First-principles data

tetragonal BaSrPF (space group P4/nmm, tetragonal) by LDA => hole mass (harmonic mean over directions) 1.175 m_e
monoclinic CaTeF6 (space group C2/m, monoclinic) by HSE06 (remark: doubtful) => hole mass (harmonic mean over directions) 1.460 m_e
trigonal InAl3As3Sb (space group P3m1, trigonal) by LAK => hole mass (harmonic mean over directions) 0.253 m_e
orthorhombic HgZn2SeTe2 (space group Imm2, orthorhombic) by PBEsol (remark: doubtful: the gap is so narrow that the bands may be inverted) => hole mass (harmonic mean over directions) 0.061 m_e
CsScS2 (space group C2/c) by LDA => hole mass (harmonic mean over directions) 1.460 m_e
AgCuAl2O4 (space group P-6m2) by PBEsol+D3(BJ) (remark: doubtful) => hole mass (harmonic mean over directions) 1.945 m_e
tetragonal MgHgC4N4S4 (space group I-4, tetragonal) by r²SCAN+SOC (remark: doubtful) => hole mass (harmonic mean over directions) 3.153 m_e
GeBi4STe6 (space group P-3m1) by rVV10 => hole mass (harmonic mean over directions) 0.118 m_e, shear modulus (Hill average) 21.35 GPa, Young's modulus (Hill average) 53.45 GPa, elastic constant C11 74.33 GPa, elastic constant C12 19.58 GPa
Cd3WN4 (space group I-42m) by LDA (remark: doubtful) => hole mass (harmonic mean over directions) 0.862 m_e
Y2ScInN4 (space group Cmmm) by rVV10 => hole mass (harmonic mean over directions) 0.371 m_e
cubic ScPdAs (space group F-43m, cubic) by LDA => hole mass (harmonic mean over directions) 0.231 m_e, shear modulus (Hill average) 46.61 GPa, Young's modulus (Hill average) 124.9 GPa, elastic constant C11 168.7 GPa, elastic constant C12 110.7 GPa
rhombohedral Na4BaSb2 (space group R-3m, rhombohedral) by AM05 => hole mass (harmonic mean over directions) 0.475 m_e
monoclinic TlLiCa3O4 (space group Cm, monoclinic) by r²SCAN+D4 => hole mass (harmonic mean over directions) 1.691 m_e
tetragonal Ba4Cl3FAt4 (space group I-42m, tetragonal) by r²SCAN+D3(BJ) => hole mass (harmonic mean over directions) 0.877 m_e
cubic Na4Br3I (space group Pm-3m, cubic) by r²SCAN+SOC => hole mass (harmonic mean over directions) 0.923 m_e
FeRu3Ga12 (space group Amm2) by r2SCAN => hole mass (harmonic mean over directions) 0.403 m_e, highest zone-centre vibration of the computed cell 327.9 cm⁻¹, energy of mixing from FeGa3 and RuGa3 in the P42/mnm structure 4.603 meV/atom
hexagonal LiBaSb (space group P-6m2, hexagonal) by PBEsol => hole mass (harmonic mean over directions) 0.146 m_e, shear modulus (Hill average) 21.84 GPa, Young's modulus (Hill average) 53.38 GPa, elastic constant C11 68.60 GPa, elastic constant C12 18.53 GPa
InGaV2O8 (space group C2/m) by SCAN+rVV10 (remark: doubtful) => hole mass (harmonic mean over directions) 1.427 m_e
HfPdPb (space group F-43m) by OFR2 => hole mass (harmonic mean over directions) 0.405 m_e
In3BiTa4O16 (space group P1) by HSE06 (remark: doubtful) => hole mass (harmonic mean over directions) 3.444 m_e
orthorhombic Zn2ZrO4 (space group Imma, orthorhombic) by vdW-DF3-opt2 => hole mass (harmonic mean over directions) 1.413 m_e
ZrTi2S3H3Br3 (space group Cm) by r²SCAN+D3(BJ) => hole mass (harmonic mean over directions) 1.207 m_e, highest zone-centre vibration of the computed cell 1316 cm⁻¹, energy of mixing from ZrSHBr and TiSHBr in the R3m structure 13.62 meV/atom
orthorhombic Ca2CdZnTe2Se2 (space group Pmm2, orthorhombic) by r2SCAN (remark: doubtful) => hole mass (harmonic mean over directions) 1.379 m_e
tetragonal Rb4SSe (space group P4/mmm, tetragonal) by vdW-DF-cx (remark: doubtful) => hole mass (harmonic mean over directions) 2.622 m_e
BeMgSn2As4 (space group I-4) by PBEsol => hole mass (harmonic mean over directions) 0.121 m_e, shear modulus (Hill average) 29.34 GPa, Young's modulus (Hill average) 75.39 GPa, elastic constant C11 81.33 GPa, elastic constant C12 46.23 GPa
monoclinic CsK2Ag3C6 (space group C2/m, monoclinic) by r2SCAN => hole mass (harmonic mean over directions) 1.000 m_e, highest zone-centre vibration of the computed cell 2011 cm⁻¹, energy of mixing from CsAgC2 and KAgC2 in the P4/mmm structure 15.34 meV/atom
InAsS3 (space group C2/m) by TASK (remark: doubtful) => hole mass (harmonic mean over directions) 0.716 m_e
K4AuCl3 (space group Pm-3m) by r2SCAN => hole mass (harmonic mean over directions) 3.632 m_e
rhombohedral Ag2InGaO4 (space group R-3m, rhombohedral), 1 + 1 superlattice by r²SCAN+D3(BJ) => hole mass (harmonic mean over directions) 0.789 m_e
InS3 (space group P1) by HSE06+D3(BJ) => hole mass (harmonic mean over directions) 1.679 m_e, shear modulus (Hill average) 9.50 GPa, Young's modulus (Hill average) 24.99 GPa, highest zone-centre vibration of the computed cell 486.5 cm⁻¹, Poisson's ratio (Hill average) 0.315
orthorhombic Ga4AlAs5 (space group Imm2, orthorhombic) by r2SCAN => hole mass (harmonic mean over directions) 0.151 m_e
tetragonal Sr4MgTe5 (space group I4/mmm, tetragonal) by r2SCAN => hole mass (harmonic mean over directions) 0.443 m_e